Q: What does r²SCAN+rVV10 give for an isolated ZnO(0001) slab of 6 cation planes built from the P6_3mc wurtzite phase (bare) (remark: not checked against measurements; the relaxation didn't fully converge; it may have no barrier to the lower form; only metastable)?
A: The average bond length in cation layer 1 from the positive polar surface is 1.879 Å, the average bond length in cation layer 2 from the positive polar surface is 1.922 Å, the average bond length in cation layer 3 from the positive polar surface is 1.925 Å, the average bond length in cation layer 4 from the positive polar surface is 1.927 Å, the average bond length in cation layer 5 from the positive polar surface is 1.925 Å and the average bond length in cation layer 6 from the positive polar surface is 1.904 Å.

Q: What does r²SCAN+rVV10 give for a free-standing (111) slab of cubic (Fm-3m) HfO2 with 5 cation layers (with 2 × (O replaced by NH) on each face per 44 Å² cell) (remark: not checked against measurements; the film left that phase as it relaxed, and what it became depends on the search)?
A: The layer-averaged bond length for cation layer 1 (layer 1 outermost, both faces averaged) is 2.180 Å, the layer-averaged bond length for cation layer 2 (layer 1 outermost, both faces averaged) is 2.151 Å and the layer-averaged bond length for cation layer 3 (layer 1 outermost, both faces averaged) is 2.151 Å.